Computed values

According to BLYP, the (11-20) surface of Li2BiNbO6 (space group R-3) (7.9 Å film) has an ionization energy of 6.82 eV.
According to PBEsol, the chalcopyrite silver gallium disulfide (110) surface (d$_{slab}$ = 6.0 Å) has an ionization energy of 6.01 eV.